DFT results

| formula | symmetry | system | method | remark | result |
|---|---|---|---|---|---|
| In<sub>2</sub>NP | #156 | - | r2SCAN meta-GGA | - | density ρ 5.591 g cm⁻³; avg. NN distance r<sub>NN</sub> 2.276 angstrom; unit-cell edge length a 3.842 angstrom; cell parameter along the c axis 6.378 angstrom; average distance from the In site to the atoms in its nearest-neighbour shell 2.264 angstrom |
| W<sub>2</sub>HfS<sub>3</sub>Se<sub>3</sub> | - | atomically thin sheet | DFT (PBEsol) | doubtful | VBM depth below vacuum 5.7 eV |
| Al<sub>4</sub>P<sub>2</sub>AsSb | #25 | at 8 GPa | DFT-LDA | without LO-TO splitting | ω<sub>max</sub>(Γ) 464 cm⁻¹ |
| Sc<sub>4</sub>O<sub>3</sub>Te<sub>3</sub> | #10 | - | SevenNet-0 (machine-learned potential) | doubtful: it relaxed to a cell whose proportions differ from the given one's by over 8% | heat of formation -2.0 eV/atom |
| ruarsite (RuAsS) | #14 | - | DFT (PBEsol) | - | cell volume per atom 16 Å^3/atom |
| Nb<sub>3</sub>W<sub>4</sub>Mo | #35 | -2% biaxial strain in the (001) plane | LAK | - | electronic density of states near the Fermi level (within about 0.2 eV) 0.565 states/eV per atom |
| NbCr<sub>3</sub>C<sub>4</sub> | #47 | on the lattice of VCr3C4 | r2SCAN meta-GGA | - | net magnetic moment μ 0.7 μB/atom |
| Mn<sub>5</sub>C<sub>2</sub> | #15 | - | r2SCAN meta-GGA | - | electronic density of states near the Fermi level (within about 0.4 eV) 1.097 states/eV per atom |